DFT results

cubic ScNi in Pm-3m by DFT-r2SCAN => energy of the cheapest swap of two unlike atoms 2.41 eV
Cu3VSe4 in P-43m by DFT-r2SCAN => energy of the cheapest swap of two unlike atoms 2.53 eV
β-FeB in Pnma by DFT-r2SCAN (remark: another defect is cheaper) => energy of the cheapest swap of two unlike atoms 3.93 eV
monoclinic Zn2Sn2Sb3As in C2 by r²SCAN+rVV10 => energy of the cheapest swap of two unlike atoms -0.01 eV
monoclinic Li5GaGe2O8 in P21, elements: metals by DFT-r2SCAN => energy of the cheapest swap of two unlike atoms -0.96 eV
cubic La3Sn in Pm-3m by DFT-r2SCAN => energy of the cheapest swap of two unlike atoms 1.63 eV
pyrite-type MgTe2 by r²SCAN+rVV10 => energy of the cheapest swap of two unlike atoms 4.34 eV
antiperovskite Tm3InN by DFT-r2SCAN => energy of the cheapest swap of two unlike atoms 5.59 eV
tetragonal NaIrBi in P4/nmm, elements: metals by DFT-r2SCAN => energy of the cheapest swap of two unlike atoms 1.70 eV
MnSn2 in I4/mcm by DFT-r2SCAN => energy of the cheapest swap of two unlike atoms 1.66 eV
Ca2CdAs2 in Cm by DFT-r2SCAN => energy of the cheapest swap of two unlike atoms 0.83 eV
orthorhombic ZrNiGe in Pnma by DFT-r2SCAN => energy of the cheapest swap of two unlike atoms 2.53 eV